HISS predicts that interstitial H in the near-interface region of the HfO2/In-terminated InP(001) system (4.5 Å into the InP from interface 2, the lower cation-terminated (001) face of InP against HfO2, bonded to 1 H at charge +1, bonded to 1 In at charge -1) (remark: one site in one model; a metastable level in HSE06; its depth differs with its charge; the same calculation in HSE06 missed its lab check) has a trap energy ET − EV for the 0/-1 transition, with respect to the InP valence band of 1.25 eV.
r2SCAN predicts that a P vacancy near the interface of Al2O3 on In-terminated InP(001) (2.0 Å into the InP from interface 1, the upper cation-terminated (001) face of InP against Al2O3) (remark: one site in one model; one charge is only metastable; includes a wider rearrangement of the stack; the same calculation in HSE06 missed its lab check) has a trap energy ET − EV for the +3/+1 transition, with respect to the InP valence band of -0.33 eV and a trap energy ET − EV for the +2/+1 transition, with respect to the InP valence band of -0.90 eV.